Calculated properties

At the LDA level, Sr$_{2}$H$_{2}$BrCl in No. 99 shows an excess enthalpy over a mechanical mixture of P4/nmm SrHCl and P4/nmm SrHBr of 7.149 meV/atom.